DFT results

cubic PbTiO3(110)/cubic BP(110) junction; r2SCAN+rVV10 with HSE06 band edges; E_v(film) - E_v(substrate) -1.62 eV; E_c(film) - E_c(substrate) -0.859 eV
1L-HfNCl/1L-WSi2N4; HSE06 with r2SCAN's spin-orbit shift; computed band gap of the bottom layer 2.73 eV; computed band gap of the top layer 3.37 eV